Computed values

Formula  Space group  Case  Theory  Result
In2Sn3S3Te3  R3m  keeping the In2Ge3S3Te3 lattice  rVV10  electronic density of states near the Fermi level (within about 0.4 eV) 0.338 states/eV per atom
Ag4WO5  I4/m  under biaxial strain of +2% in the (001) plane  PET-OMat-S (machine-learned potential)  strain energy Es 2.992 meV atom⁻¹; mean in-plane stress σ∥ (positive = tensile) 1.688 GPa
In6AlN3As4  R3m  -  HSE06 hybrid DFT  calculated band gap 0.00 eV
V2CoNi2Si4  P3m1  -  PET-OMat-S (machine-learned potential)  elastic modulus C44 72.07 GPa; νH 0.359; longitudinal wave speed cL in a polycrystal 6.438 km s⁻¹; transverse elastic wave velocity in the polycrystal 3.021 km s⁻¹; elastic Debye temperature θD 425.0 K